Calculated properties

formula; symmetry; lab value; method; result
β-magnesium sulphate; -; MgSO4 (orthorhombic): refractive index 1.56 (at 589 nm, 298 K); r²SCAN shifted to the HSE06 gap; "zero-frequency electronic refractive index 1.58; electronic part of the relative permittivity (εel) 2.49; refractive index at a wavelength of 589 nm 1.59; static electronic birefringence 0.021; optical birefringence at 589 nm 0.022; reciprocal dispersive power 91"
SbF3; R-3; SbF3 (Ama2): refractive index 1.667 (at 589 nm, greatest principal value); r²SCAN+rVV10 shifted to the HSE06 gap; "zero-frequency electronic refractive index 1.55; electronic part of the relative permittivity (εel) 2.41; refractive index at a wavelength of 589 nm 1.57; static electronic birefringence 0.057; optical birefringence at 589 nm 0.062; reciprocal dispersive power 38"
HfGaF₅; C2/c; -; DFT (r2SCAN); "hole mass 6° off the ab-plane normal 1.2 mₑ; mh* along b 2.5 mₑ; hole effective mass at 6° from the a axis 3.2 mₑ"
C₁₂H₁₁N₃O₇; P-1; -; hybrid DFT (HSE06); calculated band-gap energy 3.08 eV
Rh₇La₃As₄; C2/m; -; DFT (r2SCAN); "ε2^inter(3 eV) 14; ε2^inter(5 eV) 8.7"
Rh₈ScCa₃; R3m; -; DFT (r2SCAN); "absorption cross section per unit volume of a small sphere in water from 400 to 700 nm 15 μm²/μm³; absorption cross section per unit volume of a small sphere in water from 700 to 1350 nm 2.6 μm²/μm³"
alpha-Sr₂GeN₂; -; -; DFT (r2SCAN); DOS(EF) 0.031 per eV per atom
ordered InAs₀.₂₅P₀.₇₅; Amm2; -; r²SCAN+rVV10; "electron effective mass along a 0.067 mₑ; conduction-band effective mass along c 0.068 mₑ; electron mass parallel to the b-axis 0.068 mₑ"